{"formula": "iron(III) phosphate", "sg": "P6₃mc", "xc": "r2SCAN+U", "ab-plane effective electron mass [mₑ]": 7.2, "effective electron mass in the c direction [mₑ]": 4.3}